First-principles data

MnFe5GeGa (Amm2, no. 38)
functional: SevenNet-0 (machine-learned potential)
remark: doubtful
energy relative to the composition-weighted average of Mn6GeGa and Fe6GeGa in their Amm2 forms: 9.974 meV per atom